{"compound": "YScGaN3", "space_group": "Imm2", "method": "DFT-PBE", "hole mass (harmonic mean over directions) [m_e]": 0.555}
{"compound": "SnSi3O8", "space_group": "Immm", "method": "DFT-PBE", "hole mass (harmonic mean over directions) [m_e]": 1.371}
{"compound": "CdPb4SeTe4", "space_group": "R3m, no. 160", "method": "revTPSS", "hole mass (harmonic mean over directions) [m_e]": 0.253}
{"compound": "Ag4ClI3", "space_group": "P3m1, no. 156", "method": "PBE+D3(BJ)", "hole mass (harmonic mean over directions) [m_e]": 0.658}